{"formula": "ZrAu3NaSe4", "sg": "P-43m, No. 215", "xc": "PET-OMat-S+D3(BJ) (machine-learned potential)", "enthalpy of formation [eV per atom]": -0.5}
{"formula": "Sc3BPb", "sg": "Pm-3m", "xc": "PET-OMAD-S (machine-learned potential)", "enthalpy of formation [eV per atom]": -0.6}
{"formula": "AuNaF2", "sg": "P6_3/mmc, No. 194", "xc": "HSE06+BSE", "binding energy of the lowest Q = 0 exciton [eV]": 0.671}
{"formula": "Cr3N2", "sg": "R-3m, No. 166", "case": "-2.4% uniaxial deformation along [1-100]", "xc": "DFT-r2SCAN", "frequency of the lowest Γ-point optical mode (negative values denote imaginary frequencies) [cm^-1]": 162.3}
{"formula": "H2InIBr4", "sg": "P1, No. 1", "xc": "HSE06+D3(BJ)", "average electron effective mass [m0]": 0.61}
{"formula": "Na2S3 (disodium trisulfide)", "sg": "Fdd2, No. 43", "xc": "DFT-r2SCAN", "volume [Å^3/atom]": 26}
{"formula": "CoCdOS", "sg": "P4/nmm, No. 129", "xc": "DFT-r2SCAN", "theoretical E_gap [eV]": 0.0}
{"formula": "CuPdBa2P2", "sg": "P-6m2, No. 187", "xc": "vdW-DF-cx", "enthalpy of formation [eV per atom]": -0.9}
{"formula": "ZrLaBa2O6", "sg": "C2/m, No. 12", "xc": "SCAN+rVV10", "density of electronic states g(E) within roughly 0.2 eV on either side of the Fermi level [states/eV per atom]": 1.012}
{"formula": "Al2CuPt", "sg": "P-6m2, No. 187", "xc": "vdW-DF2", "remark": "doubtful", "average Fermi velocity [10⁵ m/s]": 7.034}
{"formula": "Ga2InP2Sb", "sg": "Cm, No. 8", "xc": "DFT-HSE06", "average electron effective mass [m0]": 0.09}
{"formula": "ThLi2K2O4", "sg": "C2/m, No. 12", "xc": "DFT-r2SCAN", "crystallographic density D_x [g/cm³]": 4.492, "mean nearest-neighbour (NN) spacing [Å]": 2.174, "unit-cell parameter a [Å]": 12.19, "b lattice parameter [Å]": 3.634, "lattice constant c [Å]": 8.729, "∠(a, c) of the conventional cell [degrees]": 132.1}
{"formula": "wolframite-type scandium orthotantalate", "case": "-2% uniaxial deformation along [010]", "xc": "DFT-PBEsol", "remark": "without LO-TO splitting", "highest-frequency Γ mode without LO–TO splitting [cm^-1]": 821}
{"formula": "ZnCa2O3", "sg": "Immm, No. 71", "xc": "DFT (LDA)", "volume [Å^3/atom]": 12}
{"formula": "Mo2CaBaO8", "sg": "I-4, No. 82", "xc": "vdW-DF2", "remark": "doubtful", "directionally averaged hole effective mass (harmonic mean) [m0]": 2.817}
{"formula": "SnK2GeTe4", "sg": "Fmm2, No. 42", "xc": "MACE-MPA-0 (machine-learned potential)", "volume [Å^3/atom]": 45}